r2SCAN+rVV10 gives a neutral Se vacancy in Mg4CdSe5 [P3m1] a change of the net moment by a vacancy of 0.00 μB.
r2SCAN+rVV10 gives LiTi3Te6 [P-3m1] a formation energy of -0.89 eV per atom.